Simulation summary

| Crystal | Space group | System | Theory | Remark | Result |
|---|---|---|---|---|---|
| monoclinic HfO2 | P21/c | As on O's site, on the O site with 4 Hf neighbours at a mean 2.20 Å, net spin 0 μB at charge +3 and 1 μB at charge +2, in a metastable form at charge +2 | DD-r2SCAN | it has rearranged away from the named sites; one charge is never the lowest (negative U); from an extrapolated curve; such barriers missed their lab check, and real ones can be far lower | classical activation energy for electron capture at charge +3, from the CC diagram 0.21 eV |
| monoclinic InGaZnO4 | P2/m | rhenium substituting for gallium (ReGa), ordered cation arrangement, net magnetization 1 μB (q = +3), 2 μB (q = +2) | HSE06 | such values missed their lab check | relaxation energy in charge state +3, from the equilibrium geometry of charge state +2 0.97 eV; dimensionless Huang–Rhys coupling constant S for the defect relaxing in charge state +3 from its charge +2 geometry 23; effective phonon energy at charge +3, +3/+2 configuration coordinate 37 meV; relaxation energy in charge state +2, from the equilibrium geometry of charge state +3 1.02 eV; dimensionless Huang–Rhys coupling constant S for the defect relaxing in charge state +2 from its charge +3 geometry 24; effective phonon energy at charge +2, +3/+2 configuration coordinate 37 meV |
| O vacancy in the near-interface region of crystalline monoclinic HfO2(001) on amorphous SiO2 | - | at a depth of 6.2 Å in amorphous SiO2 from interface 1, 2-fold coordinated by Si | HSE06 | one site in one model; includes a wider rearrangement of the stack; not converged with the cell's size; this method missed its lab check | effective correlation energy U for defect charge q = +1 -5.17 eV |
| Be and Hf co-doped wurtzite GaN (25% and 25% of cation sites, respectively) | - | fully relaxed, single Ga24Be12Hf12N48 SQS | PBEsol | not checked against measurements | unit-cell parameter a 3.225 angstrom; lattice constant c 4.982 angstrom |
| gaseous MoOFCl⁺ | - | doublet, cation of: chlorofluorooxomolybdenum | ωB97X-D3(BJ) | - | Hirshfeld spin population on the F atom 0.05; Hirshfeld spin population on the Cl atom 0.05 |
| SiO2(101) (α-cristobalite, 4.9 single silanols/nm²) | - | band of the antisymmetric C-H stretch of CH3 bonded to N (the highest in wavenumber of 3 such; one mode per cell) at the reacting site after the step O-H* + Hf(NEtMe)4 → O-Hf(NEtMe)3* + HNEtMe, 1.6 nm² surface cell | rev-vdW-DF2 | such values missed their lab check in r2SCAN+rVV10; the product may have lower forms | harmonic normal-mode frequency 3050 cm⁻¹ |
| 3-atom Ta cluster on the Ti(0001) surface | - | most stable isomer lying flat on the surface | PBEsol | the program warned about an electronic state; the slab's magnetism may be an artefact | smallest Ta-Ta separation within the cluster 2.67 angstrom; distance to the nearest surface Ti atom 2.58 angstrom; net Hirshfeld spin moment of the cluster 0.0 Bohr magnetons; cluster adhesion energy referenced to the unrelaxed gas-phase cluster in its supported shape (positive means bound) 13.16 eV |
| gaseous InCl(NH2) | - | name: amidochloroindium | ωB97M-V//ωB97X-D3(BJ) | - | E(cation, optimized) − E(cation, neutral geometry) -1.13 eV; anion relaxation energy (E_relaxed − E_neutral geometry) -0.50 eV |
| Ge(100)-(2×1), with one H on each dimer atom | - | Hf atom (in C6H18HfN3; bonded to 3 N, and to Ge of the surface) of the adsorbed product of the step Ge-H* + Hf(NMe2)4 → Ge-Hf(NMe2)3* + HNMe2, coverage 0.78 per nm² | r2SCAN on r2SCAN+rVV10 geometries | the product may have lower forms | ground-state Bader charge of Hf 2.15 e |
| interstitial B at the coincidence interface of Si-terminated CoSi2(111) with Ta-terminated WC-type TaN(0001) | - | one solute atom per 0.86 nm², matched at 7:12 surface cells, rotated by 10.9°, TaN strained by -2.2% and -2.2% | r2SCAN | not checked against measurements; an idealized interface, with no sites tried inside the TaN | segregation energy at the most stable site, relative to an interstitial site in bulk CoSi2 (negative = favourable) -2.63 eV |
| OH-terminated a-WO3 (4.1 OH/nm²) as a model for tungsten native oxide | - | reaction OH* + aniline → NHPh* + H2O, 10 Pa gas pressure, 1.46 nm² cell | transition-state theory on r2SCAN+rVV10 | this method missed its lab check on sticking probabilities; an upper limit; from a constrained structure, not a true saddle; one patch of a glass that a learned potential made; with estimated vibrations | lg(A/s⁻¹) for the forward reaction of the adsorbed reactant, T = 250 °C 12.9; log10 of the rate constant from the adsorbed state in s⁻¹ at 250 °C -4.1 |
| the gas-phase dissociative ionization e⁻ + BCl2 → BCl + Cl⁺ + 2 e⁻ | - | - | CCSD(T)//ωB97X-D3(BJ) | not checked against measurements | 0 K thermochemical limit for the reaction 16.19 eV |
| reaction Ti(CH3)Cl3(g) + 21/2 SiH2Cl2(g) → TiSi2(s) + SiCl3CH3(g) + 6 SiHCl3(g) + 3/2 SiCl2(g) + 15/2 H2(g) | - | - | CCSD(T) with measured sublimation enthalpies and rev-vdW-DF2's formation energy of the solid | - | 298 K reaction enthalpy 0.00 eV |
| HCO* ⟶ CH* + O* dissociation on the mixed Ru/Si-terminated (110) facet of RuSi (CsCl type) | - | - | r2SCAN+rVV10//rev-vdW-DF2 | the same calculation in rev-vdW-DF2 missed its lab check | activation energy from the adsorbed reactant 0.95 eV |
| diamond cubic Si | Fd-3m | Al on Si's site next to Ga on Si's site, charge -1, spin 1/2, about C3v symmetry, nucleus: Al with 3 Si at 2.41 Å and 1 Ga at 2.60 Å, part of the defect, 2.6 Å from the atom with the most spin | r2SCAN on HSE06 geometries | - | e²qQ/h of ²⁷Al 11.1 MHz; net spin within the atom's Voronoi cell 0.239 electrons |
| electron-impact ion-pair formation from gas-phase ScF3 giving ScF2⁺ and F⁻ | - | - | r2SCAN-D4//ωB97X-D3(BJ) | not checked against measurements | 0 K thermochemical limit for the reaction 10.41 eV |
| isolated bismuth atom on a free-standing hexagonal BN monolayer with a quadruple vacancy, formed by removing one N atom and the three atoms bonded to it | - | - | r2SCAN+rVV10 | not checked against measurements; leaving the opening costs more | penetration barrier through the sheet from the landing site 0.16 eV |
| silicon (001)-2x1 passivated with hydrogen except at the sites involved | - | reaction SnH3* + H* → SnH2* + H2(g) (elimination from an adsorbed fragment; the group's H leaves with the other site's H) at the two atoms of one dimer (Ge-SnH3 and Ge-H), cell area 2.36 nm² | r2SCAN+rVV10 | not checked against measurements | reaction energy (to the separated products, at the best site found) 0.84 eV |
| bare Ru(0001) slab | - | surface Ru atom (bonded to 9 Ru, and to 2 C of the adsorbate; 0.1 Å above the adsorbate-free surface's top heavy atom) beside intact adsorbed hexafluoroacetylacetone (enol), θ = 0.99 nm⁻² | RPBE ΔSCF on r2SCAN+rVV10 geometries | its lab check passed, but had no case like this | binding energy E_b of the ruthenium 3d5/2 level with respect to the Fermi energy after calibration to one experimental line 279.72 eV; XPS chemical shift of Ru 3d5/2 from the substrate component -0.28 eV |
| alpha-Al2O3 | R-3c | molybdenum interstitial defect (Mo_i), lowest-energy configuration for each charge state | DD-r2SCAN | the supercell may bias an open shell's anisotropy; not checked against measurements | algebraically smallest eigenvalue of P_ij, the elastic dipole tensor, in the +1 charge state with E_F at the valence-band edge (positive if the crystal expands) 25.0 eV; intermediate principal value of the elastic dipole tensor (positive = expansive) for charge state +1, Fermi level at the VBM 27.4 eV; P_1 in the +1 charge state for E_F = E_v (elastic dipole principal values ordered P_1 ≥ P_2 ≥ P_3, positive for dilatation of the crystal) 37.9 eV |
| W(110) (clean surface) | - | reaction Ru(dmpd)2 → C14H21Ru* + H* (by C-H scission; Ru(dmpd)2 = bis(2,4-dimethylpentadienyl)ruthenium), surface cell area 1.13 nm² | r2SCAN+rVV10 | crowded by its periodic images | QTAIM charge of the reacting C atom at the transition state -0.68 e; QTAIM charge of the reacting H atom at the transition state -0.12 e |
| Mg and Hf co-doped wurtzite AlN (8.33% and 8.33% of cation sites, respectively) | - | (0001) thin film under -2% biaxial strain, one quasirandom Al40Mg4Hf4N48 supercell | LDA | the same calculation in r2SCAN+rVV10 missed its lab check | kt2 (electromechanical coupling) 7.4 % |
| two-atom system of uncharged Mg and Tl in free space | - | lowest-lying electronic state obtained | scalar-relativistic r2SCAN | - | E_HOMO at R = 1.2 Å -5.17 eV; E_HOMO at R = 1.3 Å -4.92 eV; E_HOMO at R = 1.4 Å -4.74 eV; E_HOMO at R = 1.5 Å -4.60 eV; E_HOMO at R = 1.6 Å -4.47 eV; E_HOMO at R = 1.8 Å -4.24 eV |
| the gas-phase dissociation H3PO3 → HOPHO2 + H | - | parent molecule: phosphonic acid | B2GP-PLYP-D3(BJ)//ωB97X-D3(BJ) | not checked against measurements | BDE(0 K) 4.84 eV |
| MgAl2O4 spinel | Fd-3m | sodium substituting for aluminum (NaAl), optimal growth conditions for doping, Na at -2.29 eV and Al at -6.77 eV on a chemical-potential scale where the pure elements are 0 | r2SCAN with HSE06 band edges + a polaron self-interaction correction | not converged with the cell's size; not checked against measurements | charge-state -1 formation energy (E_F at the VB maximum) 5.76 eV |
| two-atom system of uncharged F and I in free space | - | head-on approach along the lowest potential curve found, at the stated c.m. energy | scalar-relativistic ωB97M-V | not checked against measurements | r_min(E = 1000 eV) 0.4891 angstrom; r_min(E = 3000 eV) 0.3217 angstrom |
| TiO2 in the anatase structure with 1 Ti vacancy accompanying 2 Ti-site W per 8 formula units | - | most stable configuration found, fully relaxed cell | LDA | the same calculation in r2SCAN+rVV10 missed its lab check; these methods wrongly put other TiO2 phases below rutile | relative energy (rutile = 0) 33.8 meV per formula unit |
| the reaction PtCl2(CO)2* + SiH3* → PtCl(CO)2* + SiH3Cl* on Si-terminated PtSi(011) (axes b < a < c) | - | - | RPBE//rev-vdW-DF2 | this method puts whole depositions too far uphill; a pose with a barely broken bond is lower; a bond is so stretched that an adsorbate may be little more than its pieces | ΔE_r (each adsorbed species calculated separately) -0.31 eV |
| F interstitial in amorphous In-Zn-O (In:Zn = 1:1) | - | site occupied as fluoride at defect charge -1, F lying 2.12 Å from one In and 2.27 and 2.38 Å from two Zn cations, electron chemical potential at the CBM, ½F2 reference state | r2SCAN | a learned potential made the glass; not checked against measurements; one site in one model | charged-state formation energy (q = -1) -3.07 eV |
| tetragonal (P42/nmc) HfO2 with Y on 12.5% of the cation sites and compensating vacancies on 3.12% of the O sites | - | stress-free, one quasi-random Hf28Y4O62 cell | r2SCAN | not checked against measurements; the tetragonal cell is distorted, and is tetragonal only on average; the cell is held, and may deform if free | tr(ε_∞)/3 4.61 |
| Pca2_1 Hf0.5Zr0.5O2(111) ferroelectric capacitor with Rh(111) electrodes under short-circuit boundary conditions | - | 6 cation planes thick, ordered alloy, fcc Rh strained to fit the film, abrupt single-domain model, polarization counted from cubic fluorite, polarized from bottom to top, with one O vacancy just under cation plane 3 from the bottom (by its place in the cubic fluorite), on a site that is fourfold in the bulk, one per 45 Å², neutral cell, planes counted from the interface that the polarization points away from | r2SCAN+rVV10 | not checked against measurements | mean cation Bader charge q_Bader in cation plane 1 2.58 e; mean cation Bader charge q_Bader in cation plane 2 2.64 e; mean cation Bader charge q_Bader in cation plane 3 2.48 e; mean cation Bader charge q_Bader in cation plane 4 2.67 e; mean cation Bader charge q_Bader in cation plane 5 2.67 e; mean cation Bader charge q_Bader in cation plane 6 2.53 e |
| β-Si3N4(0001) with mixed OH/NH termination (6.0 and 6.0 groups per nm², respectively) | - | reaction N-H* + MoOF4 → N-MoOF3* + HF, 10 Pa gas pressure, 1.50 nm² cell | transition-state theory on rev-vdW-DF2//r2SCAN+rVV10 | this method missed its lab check on sticking probabilities; a lower path may exist; includes a surface proton's move; other bonds change too; the slab has a lower form; with estimated vibrations | log10 of the net rate per site in s⁻¹ at 150 °C, ignoring competing reactions -17.4; log10 of the net rate per site in s⁻¹ at 250 °C, ignoring competing reactions -14.1; log10 of the net rate per site in s⁻¹ at 350 °C, ignoring competing reactions -11.8; log10 of the net rate per site in s⁻¹ at 450 °C, ignoring competing reactions -10.1 |